Calculations on VNi2Al3 (space group P4/mmm) with DFT (PBEsol) yield an incompressibility of 165 GPa.
With DFT (PBEsol), we obtain for InAl4N4As (space group R3m) an incompressibility of 135 GPa.
With DFT (PBEsol), we obtain for ordered Na₁.₇₅Li₀.₂₅S (space group Pm, #6) an incompressibility of 32 GPa.
Calculations on MgSeO (space group P213) with DFT (PBEsol) yield an incompressibility of 85 GPa.
With DFT (PBEsol), we obtain for YScIn2N4 (space group P4mm) an incompressibility of 178 GPa.
With SG4, we obtain for Ge₃Si₂C (space group P3m1, #156) an incompressibility of 95 GPa.
Calculations on Ni₂ZrP₂ (space group P3̄m1, #164) with PET-OMAD-S (machine-learned potential) yield an incompressibility of 163 GPa.
With PET-MAD-S 1.6 (machine-learned potential), we obtain for RuHfY₄ (space group P4/mmm, #123) an incompressibility of 52 GPa.
With PET-MAD-S 1.6 (machine-learned potential), we obtain for La₄GeP (space group P4/mmm, #123) an incompressibility of 55 GPa.
Calculations on AlCdPSe (space group R3m, #160) with PET-OMat-S (machine-learned potential) yield an incompressibility of 60 GPa.
With DFT-LDA, we obtain for Ga₂Se₂Te (space group R3̄m, #166) an incompressibility of 43 GPa.
With PET-OMat-S (machine-learned potential), we obtain for HgAg₂SiS₂Se₂ (space group C2, #5) an incompressibility of 44 GPa.
With DFT (PBEsol), we obtain for GaZn₃ScSe₆ (space group R3m, #160) an incompressibility of 55 GPa.
With HSE06 hybrid DFT, we obtain for Al₂MgHf (space group P4/mmm, #123) an incompressibility of 94 GPa.
Calculations on Sc₂Se₃ (space group Pnma, #62) with DFT (PBEsol) yield an incompressibility of 78 GPa.
Calculations on AlCu₂Ta (space group P4/mmm, #123) with DFT (PBEsol) yield an incompressibility of 168 GPa.
With rVV10, we obtain for AuSeCl (space group P1̄, #2) an incompressibility of 23 GPa.
With DFT (PBEsol), we obtain for Hf2Ti3ZrN6 (space group P-3m1) an incompressibility of 278 GPa.
Calculations on Pd₂ZrSi₂ (space group I4/mmm, #139) with DFT (PBEsol) yield an incompressibility of 177 GPa.
Calculations on ZnPdRhCd (space group F4̄3m, #216) with DFT (PBEsol) yield an incompressibility of 166 GPa.
Calculations on CrCu4In (space group F-43m) with r2SCAN meta-GGA yield an incompressibility of 127 GPa.
With HSE06 hybrid DFT, we obtain for PtAl4Sn (space group P4/mmm) an incompressibility of 93 GPa.
Calculations on KNaO (space group R3m, #160) with MACE-MPA-0 (machine-learned potential) yield an incompressibility of 29 GPa.
Calculations on Zr₂Hf₂CN₃ (space group P3̄m1, #164) with SevenNet-0 (machine-learned potential) yield an incompressibility of 254 GPa.